First-principles data

At the r²SCAN on r²SCAN+rVV10 geometries level, a surface Si atom (bonded to 4 O; 2.4 Å below the surface's top heavy atom; one of 4 alike) of F-covered α-cristobalite SiO2(101) (F coverage = 4.9 nm⁻²) shows an atoms-in-molecules (AIM) charge on Si in the ground state of 3.24 e and a Bader charge of Si with the core hole (hole charge included) of 3.53 e.
According to r²SCAN on r²SCAN+rVV10 geometries, a surface Si atom (bonded to 3 Si, and to Hf of the adsorbate; level with the adsorbate-free surface's top heavy atom) beside the adsorbed product of the step Si-H* + HfBr4 → Si-HfBr3* + HBr on H/Si(100)-(2×1) (1 ML, one H per dimer atom) (adsorbed at an areal density of 0.85/nm²) (remark: the product may have lower forms) has an atoms-in-molecules (AIM) charge on Si in the ground state of -0.34 e and a Bader charge of Si with the core hole (hole charge included) of -1.40 e.